formula & space group & functional & remark & result & lab value \\
\hline
TaS₂ (tantalum disulfide) & Pa-3 & rev-vdW-DF2 & - & enthalpy of formation -0.78 eV atom⁻¹ & TaS2 (phase not stated): formation enthalpy = -84.6 kcal/mol, or -1.22 eV/atom (298 K) \\
Cu3Ga2Sb & P4/mmm & PET-OMAD-S (machine-learned potential) & doubtful: it relaxed to a cell whose proportions differ from the given one's by over 8%; without LO-TO splitting & top zone-centre optical mode 177 1/cm & - \\